First-principles data

baddeleyite-type HfO2, Lu_{Hf}-Al_{Hf} associate, charge -1, spin 1/2, about C1 symmetry, nucleus: O with 3 Hf at 2.04 to 2.13 Å, 4.92 Å from the atom with the most spin; hybrid DFT (HSE06) (remark: this charge is never the stable one; the sign means little, as η is near 1); quadrupolar coupling constant χ of oxygen-17 -0.67 MHz; electric field gradient asymmetry parameter 0.97
sapphire (Al2O3), O_{i}-Si_{Al} associate, charge 0, spin 1/2, about C1 symmetry, nucleus: O with 3 Al at 1.85 to 2.16 Å and 2 O at 1.89 to 2.08 Å, part of the defect and with the most spin; r²SCAN on HSE06 geometries (remark: this charge is never the stable one); quadrupolar coupling constant χ of oxygen-17 -6.98 MHz; local spin population from Voronoi analysis 0.476 electrons
hafnon (HfSiO4), vanadium atom occupying a Hf lattice site, charge 0, spin 1/2, about D2d symmetry, nucleus: O with 1 Si at 1.62 Å and 2 Hf at 2.12 to 2.26 Å, 4.04 Å from the atom with the most spin, mean of 8 alike; hybrid DFT (HSE06) (remark: the sign means little, as η is near 1); quadrupolar coupling constant χ of oxygen-17 -2.84 MHz; electric field gradient asymmetry parameter 0.93
rutile TiO2 (P42/mnm), Tc on Ti's site, charge -2, spin 3/2, about Cs symmetry, nucleus: O with 2 Ti at 1.93 to 1.95 Å and 1 Tc at 2.00 Å, 2.0 Å from the atom with the most spin; r²SCAN on HSE06 geometries (remark: this charge is never the stable one); quadrupolar coupling constant χ of oxygen-17 -2.22 MHz; local spin population from Voronoi analysis 0.073 electrons